Calculated properties

strontium sulfate (SrSO4) in Cmcm, #63 by r2SCAN -> ρ 3.50 g/cm^3, formation energy with respect to competing phases 9 meV/atom, cohesion energy 5.10 eV atom⁻¹; vs experimental value: SrSO4 (celestine, Pnma): density 4 g/cm³
CaSnAs in P4/nmm, #129 by PBEsol -> ρ 4.92 g/cm^3, density of states at the Fermi level 0.24 per eV per atom
ThPt3 in P63/mmc, #194 by r2SCAN -> ρ 18.05 g/cm^3, formation energy with respect to competing phases -40 meV/atom, cohesion energy 6.90 eV atom⁻¹, density of states at the Fermi level 0.16 per eV per atom
TiVW2 in Fm-3m, #225 by r2SCAN -> ρ 12.50 g/cm^3, cohesion energy 6.33 eV atom⁻¹, density of states at the Fermi level 0.761 per eV per atom
YMgPO2N2 in Pnma, #62 by r2SCAN -> ρ 3.98 g/cm^3, formation energy with respect to competing phases 110 meV/atom, cohesion energy 5.68 eV atom⁻¹
wurtzite GaSb in P63mc by r²SCAN+rVV10 -> ρ 5.59 g/cm^3, formation energy with respect to competing phases 12 meV/atom, cohesion energy 3.09 eV atom⁻¹; vs experimental value: GaSb (zincblende, F-43m): density 5610 kg/m³ (298 K), cohesive energy 584 kJ/mol, or 3.03 eV per atom (heat of atomization at 298 K, from thermochemical data)
MgWOsZn in F-43m, #216 by r2SCAN -> ρ 13.10 g/cm^3, formation energy with respect to competing phases 186 meV/atom, cohesion energy 4.74 eV atom⁻¹
Er5Os3Ag2 in P4/mmm, #123 by r2SCAN -> ρ 13.13 g/cm^3, density of states at the Fermi level 0.391 per eV per atom
Ti15WO32 in Fmmm, #69, no spin by r²SCANh -> ρ 4.72 g/cm^3
HfNI in Pmmn by optB86b-vdW -> ρ 7.42 g/cm^3, formation energy with respect to competing phases -104 meV/atom
ZrAs2O5 in P-1, #2 by r²SCAN+rVV10 -> ρ 4.71 g/cm^3, formation energy with respect to competing phases 43 meV/atom, cohesion energy 5.49 eV atom⁻¹
Cs2RbBi2Ta3O12 in P21/m by r²SCAN+rVV10 -> ρ 6.48 g/cm^3, formation energy with respect to competing phases 71 meV/atom, cohesion energy 5.77 eV atom⁻¹